HISS predicts that the (110) surface of NiAl5 in P4/mmm (5.9 Å film) (remark: doubtful: it includes the strain energy of another functional's geometry) has a surface energy γ of 1.33 J m-2.

AM05 predicts that Pt$_4$Rh(10-11) surface in R-3m, No. 166 (film thickness 9.5 Å) (remark: doubtful: it includes the strain energy of another functional's geometry) has a surface energy γ of 2.42 J m-2.

SevenNet-l3i5 (machine-learned potential) gives Ru$_3$Sc$_4$Si(1 1 0) surface in P4/mmm, No. 123 (film thickness 4.6 Å) a surface energy γ of 1.32 J m-2.

DFT (r2SCAN) gives W$_3$Ta(1 0 0) surface in Immm, No. 71 (film thickness 9.5 Å) a surface energy γ of 4.16 J m-2.